Calculated properties

| formula | space group | theory | energy of mixing ΔE$_{mix}$ (reference states: In$_{2}$TeS$_{4}$ and In$_{2}$SeS$_{4}$, both in space group I4/m) [meV/atom] |
|---|---|---|---|
| In$_{6}$Te$_{2}$SeS$_{12}$ | I4/m | PET-OMat-S (machine-learned potential) | 2.918 |